Simulation summary

Task: estimate the LDA result for Y2OS2 (Ibam).
Answer: average electron effective mass 0.36 m_e

Q: What does r2SCAN give for Mg2Zn3S2Se3 (R3m)?
A: The average electron effective mass is 0.19 m_e.

Q: What does optB88-vdW give for CaO3 (Aea2)?
A: The average electron effective mass is 1.65 m_e.

Task: estimate the r2SCAN result for Zr2SnGeO8 (Cmmm).
Answer: average electron effective mass 0.40 m_e

Task: estimate the r2SCAN result for LiSrBi intermetallic (P63/mmc).
Answer: average electron effective mass 0.36 m_e

Q: What does LAK give for RaTe2 (C2/c)?
A: The average electron effective mass is 0.17 m_e.

Q: What does PBEsol give for strontium lead fluoride (SrPbF6) (R-3m)?
A: The average electron effective mass is 0.59 m_e.

Q: What does HSE06 give for Cu2TlAlOSe3 (P1)?
A: The average electron effective mass is 0.14 m_e.

Task: estimate the LDA result for AgAuCuVTe4 (P222) (remark: doubtful).
Answer: average electron effective mass 1.28 m_e

Q: What does HISS give for Ca6Si2SO (C2/m)?
A: The average electron effective mass is 0.25 m_e.

Task: estimate the SCAN+rVV10 result for Mo2Se3Te (P-6m2) (remark: doubtful).
Answer: average electron effective mass 0.69 m_e

Q: What does MS0 give for KSbSe2 (R-3m)?
A: The average electron effective mass is 0.20 m_e.